When In2AlP3 (P3m1) is calculated with PET-OMAD-S (machine-learned potential), the volume is 23.7 Å³ per atom.
We ran PBEsol on CoCu2Al3 (P4/mmm) and found that its density ρ is 5.985 g cm⁻³, its mean distance to the closest neighbouring atom is 2.503 Å, its cell parameter a is 2.886 Å, its lattice constant c is 8.890 Å and its mean distance between the cobalt site and the 14 closest atoms is 2.640 Å.
We ran LDA on AuTlAsCl (P3m1) (at 4 GPa) (remark: doubtful) and found that its average Fermi velocity is 2.827 10⁵ m/s.
We ran SevenNet-l3i5 (machine-learned potential) on CaSrHf2O6 (Amm2) and found that its E_form is -3.36 eV atom⁻¹.
We ran PBE+U on Sr3ScNiO6 (R-3c) and found that its E_form is -2.86 eV atom⁻¹.
We ran PBEsol on Al2AsSb (P3m1) (-3% biaxial strain in the (0001) plane) and found that its lowest ω_opt(Γ) (< 0 if imaginary) is 32.24 cm-1.
When CSi13 (R3) is calculated with PET-OMAD-S (machine-learned potential), the volume is 18.2 Å³ per atom.
When thallium gallium diselenide (P-6m2) is calculated with PBE+D3(BJ), the lowest ω_opt(Γ) (< 0 if imaginary) is 18.29 cm-1.